DFT results

formula  symmetry  case  theory  ionization potential [eV]  expt.
ScInN₂  P4/mmm  (110)-oriented surface, 4.5 Å film  PBE  3.76  -
Cd₃MgZn₂O₆  P31m  (101̄0)-oriented surface, 10.1 Å film  HSE06@PBE  7.02  -
zinc-blende GaN  F-43m  (110) surface, 11.1 Å film  optB86b-vdW  5.97  GaN (P63mc): ionisation energy = 7.5 eV (p-type; sum of electron affinity and band gap)
CuI  P3m1  sheet, 1 layer  r2SCAN+D3(BJ)  4.92  CuI (F-43m): ionisation energy = 6 eV (photoemission threshold)